transition-state theory on HSE06-D3(BJ)//r2SCAN+rVV10 run on β-Si3N4(0001) with 6.0 OH and 6.0 NH per nm², carrying the product of O-H* + MoOF4 → O-MoOF3* + HF, H2 adsorbed, 1.50 nm² cell, gas at 10 Pa (remark: not checked against measurements; the precursor's own reaction is doubtful; the slab has a lower form) finished: log10 of the equilibrium fractional coverage by the intact molecule, ignoring reactions (250 °C) = -7.9
transition-state theory on rev-vdW-DF2//r2SCAN+rVV10 run on amorphous TiO2 with 4.1 OH/nm², tricarbonyl(trimethylenemethane)ruthenium adsorbed on a full inhibitor layer of 3-hexyne (bound by hexyne + H* → C6H11*; 2.7 per nm²), 1.46 nm² cell, gas at 10 Pa (remark: not checked against measurements; one patch of a glass that a learned potential made; with estimated vibrations) finished: log10 of the equilibrium fractional coverage by the intact molecule, ignoring reactions (250 °C) = -10.7
transition-state theory on optB88-vdW//r2SCAN+rVV10 run on bare (0001) face of ruthenium, bis(ethylcyclopentadienyl)ruthenium adsorbed on a full inhibitor layer of benzotriazole (bound by benzotriazole → C6H5N3*; 1.9 per nm²), 1.57 nm² cell, gas at 10 Pa (remark: not checked against measurements; with estimated vibrations) finished: log10 of the equilibrium fractional coverage by the intact molecule, ignoring reactions (250 °C) = -3.5
transition-state theory on optB88-vdW//r2SCAN+rVV10 run on amorphous MoO3 with 4.1 OH/nm² (model of the native oxide on Mo), H2O adsorbed on a full inhibitor layer of aniline (bound by aniline + OH* → C6H6N* + H2O; 2.7 per nm²), 1.46 nm² cell, gas at 10 Pa (remark: r2SCAN+rVV10 missed its lab check on layers' densities and losses; one patch of a glass that a learned potential made) finished: log10 of the equilibrium fractional coverage by the intact molecule, ignoring reactions (250 °C) = -7.6
transition-state theory on rev-vdW-DF2//r2SCAN+rVV10 run on OH-covered Cu2O(100) (5.6 bridging OH per nm²), a model for native Cu oxide, HfCl4 adsorbed on a full inhibitor layer of acetic acid (bound by AcOH + OH* → C2H3O2* + H2O; 5.6 per nm²), less one molecule per cell,, 1.43 nm² cell, gas at 10 Pa (remark: not checked against measurements; with estimated vibrations) finished: log10 of the equilibrium fractional coverage by the intact molecule, ignoring reactions (250 °C) = -0.3
transition-state theory on ωB97M-V//r2SCAN+rVV10 run on amorphous SiO2 with 4.1 OH per nm², carrying the product of O-H* + Mo(PhEt)2 → O-Mo(PhEt)(PhEt·H)*, H2 adsorbed, 1.45 nm² cell, gas at 10 Pa (remark: not checked against measurements; one patch of a glass that a learned potential made; the precursor's own reaction is doubtful; the slab has a lower form) finished: log10 of the equilibrium fractional coverage by the intact molecule, ignoring reactions (250 °C) = -7.6
transition-state theory on rev-vdW-DF2//r2SCAN+rVV10 run on amorphous HfO2 with 6.7 OH/nm², thiophene adsorbed, 1.19 nm² cell, gas at 10 Pa (remark: not checked against measurements; one patch of a glass that a learned potential made) finished: log10 of the equilibrium fractional coverage by the intact molecule, ignoring reactions (250 °C) = -6.5
transition-state theory on optB88-vdW//r2SCAN+rVV10 run on bare Pt(111), tricarbonyl(trimethylenemethane)ruthenium adsorbed on a full inhibitor layer of butanethiol (bound by BuSH → C4H9S* + ½ H2; 5.4 per nm²), 1.67 nm² cell, gas at 10 Pa (remark: not checked against measurements; with estimated vibrations) finished: log10 of the equilibrium fractional coverage by the intact molecule, ignoring reactions (250 °C) = -9.2